Compound & Space group & Case & experiment & Functional & Remark & Result \\
\hline
V$_2$Ti$_2$C$_3$ & R3m, No. 160 & - & - & r²SCAN & - & unit-cell parameter a 3.010 Å; lattice parameter c 28.48 Å; D$_{calc}$ 5.210 g cm⁻³; mean nearest-neighbor separation 2.052 Å; shortest C nearest-neighbour distance 1.976 Å; longest center-to-vertex distance in the C coordination polyhedron 2.246 Å \\
Sb$_2$S$_7$ & P$\bar{1}$, No. 2 & -3% biaxial strain in the (001) plane, other dimensions held & - & r²SCAN+D3(BJ) & - & mean nearest-neighbor separation 2.250 Å; shortest Sb nearest-neighbour distance 2.353 Å; longest center-to-vertex distance in the Sb coordination polyhedron 2.572 Å \\
HgIn4As4Se & R3m & - & - & PET-OMat-S+D3(BJ) (machine-learned potential) & - & softest optical mode frequency at q = 0 (negative if unstable) 20.71 1/cm \\
HfZrSiO6 & I4mm & - & - & PBEsol & - & ΔE$_f$ -2.8 eV per atom \\
Ti5Cu3Al2 & P3m1 & - & - & PET-OMat-S (machine-learned potential) & - & polycrystalline shear modulus in the Voigt-Reuss-Hill approximation 22.12 GPa; isotropic Young's modulus in the Voigt–Reuss–Hill (VRH) scheme 61.73 GPa; elastic stiffness constant C$_{11}$ 107.8 GPa; elastic stiffness constant C$_{12}$ 81.28 GPa; elastic stiffness constant C$_{13}$ 90.52 GPa; elastic stiffness constant C$_{33}$ 184.0 GPa \\
Zr$_5$Se$_4$ & I4/m, No. 87 & - & - & r²SCAN & - & average volume per atom 22 Å3/atom \\
MnWTi & I4mm, No. 107 & +2% biaxial strain in the (110) plane & - & SevenNet-0 (machine-learned potential) & - & average volume per atom 14 Å3/atom \\
LaAlTeSe & Pm & - & - & PET-MAD-S 1.6 (machine-learned potential) & - & ΔE$_f$ -1.4 eV per atom \\
Au$_3$AgPd$_{20}$ & I4/mmm, No. 139 & - & - & HSE06 & - & calculated band gap 0.0 eV \\
In$_3$B$_2$SbAs$_4$ & Imm2, No. 44 & - & - & MACE-MPA-0 (machine-learned potential) & - & ΔE$_f$ 0.1 eV per atom \\
Zn$_4$Mg$_4$S$_7$Se & P3m1, No. 156 & - & - & HSE06 & - & average volume per atom 22 Å3/atom \\
Mg$_2$Ge$_3$ZnS$_6$ & P2/m, No. 10 & at 6 GPa & - & r²SCAN & - & average volume per atom 17 Å3/atom \\
N-diniobium pentoxide & - & -1% biaxial strain in the (001) plane & unstrained Nb2O5 (phase not stated): electron mass 3 m_e (density-of-states) & PBEsol & - & conduction-band effective mass 0.66 m_e \\
BaTi2O5 & C2/m & +1.12% shear strain between [100] and [010] & - & r²SCAN & - & calculated smallest valence-to-conduction band gap at the same k-point 2.832 eV \\
TiScO$_3$ & Pmn2$_1$, No. 31 & - & - & evGW@r²SCAN & - & calculated band gap 0.7 eV \\
AlGa$_3$P$_2$As$_2$ & Fmm2, No. 42 & +1.5% biaxial strain in the (100) plane & - & r²SCAN & - & strain energy per atom 5.138 meV per atom; mean biaxial stress (tension positive) 2.586 GPa \\
Hg5S4Te & I-4 & - & - & PBEsol & - & average volume per atom 27 Å3/atom \\
SnNb$_2$Ca$_2$Ge & Cmcm, No. 63 & +1% uniaxial strain along [010], other dimensions held & - & r²SCAN & - & mean nearest-neighbor separation 2.904 Å; shortest Sn nearest-neighbour distance 2.933 Å; longest center-to-vertex distance in the Sn coordination polyhedron 3.414 Å \\
C$_6$H$_6$AlIO$_2$ & P$\bar{1}$, No. 2 & at 2 GPa & - & r²SCAN+D3(BJ) & - & average volume per atom 11 Å3/atom \\
RuPt6Ni & P4/mmm & on the lattice of RuIr6Ni & - & HSE12s & - & calculated band gap 0.0 eV \\
TaNb2SiC4 & P3m1 & P3m1 order with 20% unlike pairs & - & BEEF-vdW & doubtful: it includes the strain energy of another functional's geometry & energy difference ΔE with respect to the P3m1 arrangement having 40% dissimilar-atom pairs 2.052 meV per atom \\
Bi$_2$RuO$_6$ & C2/m, No. 12 & +1.6% biaxial strain in the (100) plane, other dimensions held & - & SevenNet-0 (machine-learned potential) & - & strain energy per atom 4.937 meV per atom; mean biaxial stress (tension positive) 3.429 GPa \\
GaCoRuTa & F$\bar{4}$3m, No. 216 & - & - & r²SCAN & - & near-Fermi-level density of states (DOS, window half-width ≈ 0.2 eV) 0.328 states/eV per atom; average Fermi velocity 3.906 10⁵ m/s; spin polarisation in the vicinity of the Fermi level 97.54 %; maximum atom-resolved spin moment 1.146 μ_B; local orbital moment on the most magnetic species 0.045 μ_B \\
Ti$_2$YLiO$_6$ & R3, No. 146 & +0.5% uniaxial strain along [11-20] & - & HSE06 & doubtful & hole eff. mass (directional harmonic avg.) 6.318 m_e \\
InGeP & P3m1 & +0.75% biaxial strain in the (0001) plane & - & HSE06 & - & average volume per atom 25 Å3/atom \\
MoWS$_3$Se & - & sheet, -2% uniaxial strain in its plane, at right angles to a shortest lattice vector & - & revTPSS & doubtful & valence band maximum below the vacuum level 5.9 eV \\
AgAuC$_4$N$_4$ & P2/c, No. 13 & - & - & DD-r²SCANH & - & calculated smallest valence-to-conduction band gap at the same k-point 5.463 eV \\
C54 TiGe2 & Fddd & +3% uniaxial strain along [100] & - & r²SCAN-L & - & near-Fermi-level density of states (DOS, window half-width ≈ 0.2 eV) 0.358 states/eV per atom \\
Cu$_2$NdGeP & I4mm, No. 107 & - & - & PBEsol & - & near-Fermi-level density of states (DOS, window half-width ≈ 0.2 eV) 1.268 states/eV per atom; spin polarisation in the vicinity of the Fermi level 84.85 %; maximum atom-resolved spin moment 3.264 μ_B \\
Pb4SnSe2Te3 & Imm2 & +4.5% biaxial strain in the (010) plane & - & HSE06 & - & calculated smallest valence-to-conduction band gap at the same k-point 0.983 eV; strain energy per atom 26.73 meV per atom; mean biaxial stress (tension positive) 2.604 GPa \\
AlCr$_3$Mn$_2$S$_8$ & R$\bar{3}$m, No. 166 & - & - & LDA & doubtful: it includes the strain energy of another functional's geometry & ΔE$_f$ -0.7 eV per atom \\
Se$_2$F & C2/m, No. 12 & - & - & rev-vdW-DF2 & - & average volume per atom 20 Å3/atom \\